Calculated properties

Cl6 Os1 Rb1 in F-43m
functional: r2SCAN+rVV10
magnetic moment: 0.00 μB per atom